| Compound | Space group | System | Functional | Remark | Result |
|---|---|---|---|---|---|
| tetragonal NiO2Rb3 | P42/mnm | - | r²SCAN | - | max. atomic spin moment ms 0.847 μB |
| Nb8As3P5 | Pmm2 | Sb substituting for P (site 3 of 5), 20% Sb | r²SCAN | - | cell parameter a 3.408 Å; b-axis lattice constant 3.435 Å; cell parameter along the c axis 23.56 Å; doped-site bond distance d_avg, averaged over the 6 nearest neighbours 2.756 Å; relative change in volume per atom 3.997 % |
| Ca3Ni4In4 | I-43m | - | HSE06 | - | density of states within about 0.4 eV of the Fermi energy 0.440 states/eV per atom |
| tetragonal CaGa2Ni2 (100) surface | P4/nmm | 4.1 Å film | HSE06 | doubtful: it includes the strain energy of another functional's geometry | surface energy γ 1.0 J/m² |
| orthorhombic AlCaPt (010) surface | Pbcm | 3.8 Å film | rev-vdW-DF2 | doubtful: it includes the strain energy of another functional's geometry | surface energy γ 1.4 J/m² |
| Cu2CdGeSSe3 | P1 | - | r²SCAN | - | calculated largest energy gap near the Fermi level 0.299 eV; calculated HOMO-LUMO energy gap ΔEHL 0.299 eV |
| CoNi4Si10 | C2/m | - | GGA-PBEsol | - | density of states within about 0.4 eV of the Fermi energy 0.233 states/eV per atom |
| cubic BiCuZn (110) surface | F-43m | 10.9 Å film | LDA | - | vacuum work function 4.6 eV |
| monoclinic CuMnNaSe2 | Cm | neutral missing Mn atom, 30-atom cell | GGA-PBEsol | doubtful: the moment doesn't fit the electron count, so bands are partly filled on this k-mesh | total magnetization of the cell 4.431 μB; max. atomic spin moment ms 3.851 μB |
| K2Li2ThS4 | C2/m | - | HISS | doubtful | electron effective mass m* 0.76 m_e |
| tetragonal Al5NiRh2Ru2 (110) surface | P4mm | 8.4 Å film | GAM | - | density of states within about 0.2 eV of the Fermi energy 0.518 states/eV per atom |
| Bi4Sc5Se | - | (001) surface slab, about 15 Å thick (on the ordered crystal's own axes), with In for the outermost Bi | LDA | - | calculated energy gap 0.0 eV |